With DFT-r2SCAN, we obtain for L12 Cu3Pd (remark: doubtful) a mean Fermi velocity of 6.778 10⁵ m/s.

With WC, we obtain for RhNiTi2 (P4/mmm) (on the lattice of RhNiAl2) (remark: doubtful) a mean Fermi velocity of 3.066 10⁵ m/s.